Calculated properties

| Formula | Space group | Case | Functional | Density of states within about 0.4 eV of the Fermi energy [states/eV per atom] |
|---|---|---|---|---|
| LaAu2Sn | R-3m | on the lattice of UAu2Sn | PBEsol | 0.376 |